DFT results

1. atomic N adsorbed on Ni-terminated δ-Ni$_{2}$Si(100) (axes b < a < c), 1.05 nm² surface supercell: rev-vdW-DF2 (remark: not checked against measurements) mean formation energy per adsorbate (1.0 per nm², against N2(g)) 0.07 eV, mean formation energy per adsorbate (3.8 per nm², against N2(g)) 0.18 eV
2. CH adlayer on the Si-terminated (10-11) surface of hexagonal MoSi$_{2}$, 1.07 nm² surface supercell: RPBE//rev-vdW-DF2 (remark: not checked against measurements) mean formation energy per adsorbate (0.9 per nm², against CH4(g) and H2(g)) 1.36 eV, mean formation energy per adsorbate (3.7 per nm², against CH4(g) and H2(g)) 1.44 eV, mean formation energy per adsorbate (5.6 per nm², against CH4(g) and H2(g)) 1.52 eV
3. adsorbed CH on Si-terminated PtSi(011), with lattice axes ordered b < a < c, 1.58 nm² surface supercell: rev-vdW-DF2 (remark: not checked against measurements; the surface itself rearranges; lies above a mixture of thinner and denser layers in rev-vdW-DF2) mean formation energy per adsorbate (2.5 per nm², against CH4(g) and H2(g)) 1.88 eV, mean formation energy per adsorbate (5.1 per nm², against CH4(g) and H2(g)) 1.88 eV, mean formation energy per adsorbate (8.9 per nm², against CH4(g) and H2(g)) 1.95 eV
4. surface-bound C$_{2}$H$_{5}$ on the (111) facet of copper, 0.9 nm² surface supercell: rev-vdW-DF2 mean formation energy per adsorbate (7.8 per nm², against CH4(g) and H2(g)) 1.86 eV, mean formation energy per adsorbate (8.9 per nm², against CH4(g) and H2(g)) 2.14 eV, mean formation energy per adsorbate (10.0 per nm², against CH4(g) and H2(g)) 2.33 eV
5. an adlayer of SiCl on Mo(111), 1.2 nm² cell: RPBE//rev-vdW-DF2 (remark: at best metastable in rev-vdW-DF2) mean formation energy per adsorbate (9.2 per nm², against SiH4(g), HCl(g) and H2(g)) -1.78 eV, mean formation energy per adsorbate (11.6 per nm², against SiH4(g), HCl(g) and H2(g)) -1.31 eV
6. layer of adsorbed SiCl on Si/Ti-terminated C54-phase TiSi$_{2}$(131) (lattice parameters a < b < c), 1.11 nm² surface supercell: rev-vdW-DF2 (remark: not checked against measurements; at best metastable in rev-vdW-DF2) mean formation energy per adsorbate (0.9 per nm², against SiH4(g), HCl(g) and H2(g)) -1.82 eV, mean formation energy per adsorbate (10.9 per nm², against SiH4(g), HCl(g) and H2(g)) -1.09 eV
7. surface-bound SiF on the (110) facet of tungsten, 1.14 nm² surface supercell: rev-vdW-DF2 (remark: a forced packing, past saturation) mean formation energy per adsorbate (14.1 per nm², against HF(g), SiH4(g) and H2(g)) -1.95 eV
8. Cl overlayer of adatoms on Al-terminated Al$_{3}$Ti(110), 1.4 nm² surface supercell: optB88-vdW//rev-vdW-DF2 (remark: not checked against measurements; lies above a mixture of thinner and denser layers in rev-vdW-DF2) mean formation energy per adsorbate (5.7 per nm², against Cl2(g)) -2.27 eV
9. an adlayer of atomic F on Si-terminated NbSi2(10-12), 1.53 nm² cell: rev-vdW-DF2 (remark: not checked against measurements; the surface itself rearranges; lies above a mixture of thinner and denser layers in rev-vdW-DF2) mean formation energy per adsorbate (5.9 per nm², against F2(g)) -3.97 eV
10. acetylacetonate adsorbed on Ir(111), 1.03 nm² cell, acac: acetylacetonate: optB88-vdW//rev-vdW-DF2 (remark: not checked against measurements; at best metastable in rev-vdW-DF2; a forced packing, past saturation) mean formation energy per adsorbate (4.8 per nm², against CH4(g), H2O(g) and H2(g)) 5.25 eV
11. adlayer of RuCp on Ru(0001), 1.02 nm² surface supercell: RPBE//rev-vdW-DF2 (remark: not checked against measurements) mean formation energy per adsorbate (1.0 per nm², against Ru(s), CH4(g) and H2(g)) 6.16 eV, mean formation energy per adsorbate (2.0 per nm², against Ru(s), CH4(g) and H2(g)) 6.40 eV, mean formation energy per adsorbate (2.9 per nm², against Ru(s), CH4(g) and H2(g)) 6.48 eV, mean formation energy per adsorbate (3.9 per nm², against Ru(s), CH4(g) and H2(g)) 6.79 eV
12. surface-bound CH$_{3}$C on the (111) facet of platinum, 1.29 nm² surface supercell: RPBE//rev-vdW-DF2 mean formation energy per adsorbate (0.8 per nm², against CH4(g) and H2(g)) 1.48 eV, mean formation energy per adsorbate (3.1 per nm², against CH4(g) and H2(g)) 1.63 eV, mean formation energy per adsorbate (4.7 per nm², against CH4(g) and H2(g)) 1.79 eV, mean formation energy per adsorbate (6.2 per nm², against CH4(g) and H2(g)) 2.03 eV, mean formation energy per adsorbate (7.8 per nm², against CH4(g) and H2(g)) 2.32 eV, mean formation energy per adsorbate (8.6 per nm², against CH4(g) and H2(g)) 2.49 eV
13. atomic P adlayer on Al/Rh-terminated RhAl(110), 1.01 nm² surface supercell: RPBE//rev-vdW-DF2 (remark: not checked against measurements) mean formation energy per adsorbate (1.0 per nm², against PH3(g) and H2(g)) -0.51 eV, mean formation energy per adsorbate (4.0 per nm², against PH3(g) and H2(g)) -0.59 eV, mean formation energy per adsorbate (5.9 per nm², against PH3(g) and H2(g)) -0.50 eV, mean formation energy per adsorbate (7.9 per nm², against PH3(g) and H2(g)) -0.48 eV, mean formation energy per adsorbate (9.9 per nm², against PH3(g) and H2(g)) -0.37 eV, mean formation energy per adsorbate (11.9 per nm², against PH3(g) and H2(g)) -0.32 eV
14. CN adsorbate layer on the N termination of ε-TaN(10-11), 1.12 nm² surface supercell: rev-vdW-DF2 (remark: not checked against measurements) mean formation energy per adsorbate (10.7 per nm², against CH4(g), NH3(g) and H2(g)) 2.34 eV
15. surface-bound Al(CH$_{3}$) on the (111) facet of nickel, 0.85 nm² surface supercell: rev-vdW-DF2 (remark: not checked against measurements) mean formation energy per adsorbate (1.2 per nm², against Al(s), CH4(g) and H2(g)) -0.95 eV, mean formation energy per adsorbate (3.5 per nm², against Al(s), CH4(g) and H2(g)) -0.99 eV, mean formation energy per adsorbate (4.7 per nm², against Al(s), CH4(g) and H2(g)) -1.00 eV, mean formation energy per adsorbate (5.9 per nm², against Al(s), CH4(g) and H2(g)) -1.01 eV, mean formation energy per adsorbate (7.1 per nm², against Al(s), CH4(g) and H2(g)) -0.99 eV, mean formation energy per adsorbate (8.3 per nm², against Al(s), CH4(g) and H2(g)) -0.96 eV
16. an adlayer of MoCp on Mo/N-terminated β-Mo2N(001), 1.08 nm² cell: r2SCAN+rVV10//rev-vdW-DF2 (remark: not checked against measurements) mean formation energy per adsorbate (0.9 per nm², against Mo(s), CH4(g) and H2(g)) 5.66 eV, mean formation energy per adsorbate (2.8 per nm², against Mo(s), CH4(g) and H2(g)) 5.33 eV, mean formation energy per adsorbate (3.7 per nm², against Mo(s), CH4(g) and H2(g)) 5.56 eV, mean formation energy per adsorbate (4.6 per nm², against Mo(s), CH4(g) and H2(g)) 5.88 eV
17. an adlayer of atomic O on Al-terminated Al3Ta(110), 1.4 nm² cell: r2SCAN+rVV10//rev-vdW-DF2 (remark: not checked against measurements; lies above a mixture of thinner and denser layers in rev-vdW-DF2) mean formation energy per adsorbate (4.3 per nm², against O2(g)) -4.20 eV, mean formation energy per adsorbate (8.6 per nm², against O2(g)) -4.13 eV, mean formation energy per adsorbate (10.8 per nm², against O2(g)) -4.15 eV
18. an adlayer of atomic I on Sc/Si-terminated ScSi(010) (axes c < a < b), 1.16 nm² cell: optB88-vdW//rev-vdW-DF2 (remark: not checked against measurements; the program warned about an electronic state) mean formation energy per adsorbate (6.0 per nm², against I2(g)) -2.38 eV, mean formation energy per adsorbate (6.9 per nm², against I2(g)) -2.27 eV
19. an adlayer of atomic Sc on Al/Sc-terminated Al3Sc(111), 1.16 nm² cell: r2SCAN+rVV10//rev-vdW-DF2 (remark: not checked against measurements; lies above a mixture of thinner and denser layers in rev-vdW-DF2; may include the slab's own magnetism; the program warned about an electronic state) mean formation energy per adsorbate (3.4 per nm², against Sc(s)) 0.20 eV, mean formation energy per adsorbate (5.2 per nm², against Sc(s)) 0.18 eV
20. NH$_{2}$ adlayer on the Si-terminated HfSi(210) surface (b < c < a), 1.07 nm² surface supercell: rev-vdW-DF2 (remark: not checked against measurements; the surface itself rearranges; at best metastable in rev-vdW-DF2) mean formation energy per adsorbate (13.1 per nm², against NH3(g) and H2(g)) -0.28 eV
21. surface-bound CH on the mixed Si/Ti-terminated (0001) plane of Ti$_{5}$Si$_{3}$, 1.44 nm² surface supercell: rev-vdW-DF2 (remark: not checked against measurements; at best metastable in rev-vdW-DF2; the program warned about an electronic state) mean formation energy per adsorbate (10.4 per nm², against CH4(g) and H2(g)) 1.30 eV
22. surface-bound NH on the mixed Al/Ni-terminated (110) plane of NiAl, 0.94 nm² surface supercell: rev-vdW-DF2 (remark: not checked against measurements) mean formation energy per adsorbate (1.1 per nm², against NH3(g) and H2(g)) -0.32 eV, mean formation energy per adsorbate (6.4 per nm², against NH3(g) and H2(g)) -0.42 eV, mean formation energy per adsorbate (8.5 per nm², against NH3(g) and H2(g)) -0.44 eV
23. adlayer of nitrogen atoms on the Ni/Si-terminated NiSi(010) slab (bulk lattice parameters b < a < c), 1.16 nm² surface supercell: RPBE//rev-vdW-DF2 (remark: not checked against measurements) mean formation energy per adsorbate (0.9 per nm², against N2(g)) -0.59 eV, mean formation energy per adsorbate (3.5 per nm², against N2(g)) -0.58 eV, mean formation energy per adsorbate (5.2 per nm², against N2(g)) -0.57 eV, mean formation energy per adsorbate (6.9 per nm², against N2(g)) -0.57 eV
24. adlayer of NH$_{2}$ on the Si-terminated (011) surface of MnP-type RhSi (lattice parameters b < a < c), 1.58 nm² surface supercell: r2SCAN+rVV10//rev-vdW-DF2 (remark: not checked against measurements) mean formation energy per adsorbate (0.6 per nm², against NH3(g) and H2(g)) -0.99 eV, mean formation energy per adsorbate (2.5 per nm², against NH3(g) and H2(g)) -0.92 eV, mean formation energy per adsorbate (5.1 per nm², against NH3(g) and H2(g)) -0.88 eV
25. Br overlayer of adatoms on Si-terminated Mo$_{5}$Si$_{3}$(110), 1.01 nm² surface supercell: optB88-vdW//rev-vdW-DF2 (remark: not checked against measurements) mean formation energy per adsorbate (1.0 per nm², against Br2(g)) -2.25 eV, mean formation energy per adsorbate (2.0 per nm², against Br2(g)) -2.23 eV, mean formation energy per adsorbate (3.0 per nm², against Br2(g)) -2.20 eV, mean formation energy per adsorbate (5.0 per nm², against Br2(g)) -1.98 eV, mean formation energy per adsorbate (6.0 per nm², against Br2(g)) -1.91 eV, mean formation energy per adsorbate (7.0 per nm², against Br2(g)) -1.82 eV
26. an adlayer of atomic F on Co/Si-terminated CoSi2(110), 1.21 nm² cell: rev-vdW-DF2 (remark: not checked against measurements; the surface itself rearranges) mean formation energy per adsorbate (9.9 per nm², against F2(g)) -3.77 eV, mean formation energy per adsorbate (13.2 per nm², against F2(g)) -3.69 eV
27. surface-bound SiCl on the (111) facet of rhodium, 1.01 nm² surface supercell: rev-vdW-DF2 mean formation energy per adsorbate (1.0 per nm², against SiH4(g), HCl(g) and H2(g)) -2.87 eV, mean formation energy per adsorbate (3.0 per nm², against SiH4(g), HCl(g) and H2(g)) -2.90 eV, mean formation energy per adsorbate (4.0 per nm², against SiH4(g), HCl(g) and H2(g)) -2.90 eV, mean formation energy per adsorbate (5.0 per nm², against SiH4(g), HCl(g) and H2(g)) -2.89 eV, mean formation energy per adsorbate (6.0 per nm², against SiH4(g), HCl(g) and H2(g)) -2.90 eV, mean formation energy per adsorbate (7.0 per nm², against SiH4(g), HCl(g) and H2(g)) -2.89 eV
28. adsorbate layer of CN on Mo$_{3}$Si(110) with Si termination, 1.35 nm² surface supercell: optB88-vdW//rev-vdW-DF2 (remark: not checked against measurements) mean formation energy per adsorbate (0.7 per nm², against CH4(g), NH3(g) and H2(g)) 2.47 eV, mean formation energy per adsorbate (5.9 per nm², against CH4(g), NH3(g) and H2(g)) 2.29 eV
29. C/Co(0001) adlayer system with atomic C, 0.85 nm² surface supercell: optB88-vdW//rev-vdW-DF2 (remark: not checked against measurements; the surface itself rearranges; lies above a mixture of thinner and denser layers in rev-vdW-DF2) mean formation energy per adsorbate (7.1 per nm², against CH4(g) and H2(g)) 1.80 eV, mean formation energy per adsorbate (9.4 per nm², against CH4(g) and H2(g)) 1.75 eV
30. adlayer of Cp on Si-terminated ZrSi2(021) (axes c < a < b), 1.53 nm² surface supercell: rev-vdW-DF2 (remark: not checked against measurements) mean formation energy per adsorbate (4.6 per nm², against CH4(g) and H2(g)) 5.67 eV, mean formation energy per adsorbate (5.2 per nm², against CH4(g) and H2(g)) 5.88 eV
31. an adlayer of CH3O on Ru/Si-terminated CsCl-type RuSi(110), 0.97 nm² cell: r2SCAN+rVV10//rev-vdW-DF2 (remark: not checked against measurements) mean formation energy per adsorbate (1.0 per nm², against CH4(g), H2O(g) and H2(g)) 0.73 eV, mean formation energy per adsorbate (2.1 per nm², against CH4(g), H2O(g) and H2(g)) 0.62 eV, mean formation energy per adsorbate (4.1 per nm², against CH4(g), H2O(g) and H2(g)) 0.65 eV, mean formation energy per adsorbate (5.1 per nm², against CH4(g), H2O(g) and H2(g)) 0.66 eV, mean formation energy per adsorbate (6.2 per nm², against CH4(g), H2O(g) and H2(g)) 0.66 eV, mean formation energy per adsorbate (8.2 per nm², against CH4(g), H2O(g) and H2(g)) 0.73 eV
32. an adlayer of NH2 on Si-terminated TaSi2(10-12), 1.53 nm² cell: RPBE//rev-vdW-DF2 (remark: not checked against measurements) mean formation energy per adsorbate (0.7 per nm², against NH3(g) and H2(g)) -0.74 eV, mean formation energy per adsorbate (2.0 per nm², against NH3(g) and H2(g)) -0.70 eV, mean formation energy per adsorbate (3.9 per nm², against NH3(g) and H2(g)) -0.51 eV